hydroxylated monoclinic HfO2 (-111) facet with 2.3 terminal OH and 2.3 μ-OH groups per nm², C atom (in C12H30N4W; bonded to 3 H and N; C-N 1.47 Å; one of 3 alike) of reacted W(NtBu)2(NMe2)2 (turned into C12H31N4OW (with OH from the slab, on Hf and O)), coverage 0.57 per nm² | HSE06 ΔSCF on r2SCAN+rVV10 geometries (remark: not checked against measurements; other products may be lower) | core-level C 1s binding-energy shift (relative to C bonded to 3 H and N in gaseous W(NtBu)2(NMe2)2): -0.69 eV
a-SiO2 (4.1 OH/nm²), C atom (in a molecule with no bond to the surface; bonded to O and 2 C; one of 2 alike) of intact adsorbed acetylacetone (enol), coverage 0.69 per nm² | HSE06 ΔSCF on r2SCAN+rVV10 geometries (remark: not checked against measurements; one small patch, and a learned potential made the glass; the surface is metastable, as it has a lower form) | core-level C 1s binding-energy shift (relative to C bonded to O and 2 C in gaseous Hacac, C-O 1.25 Å, C-C 1.43 to 1.50 Å): 0.11 eV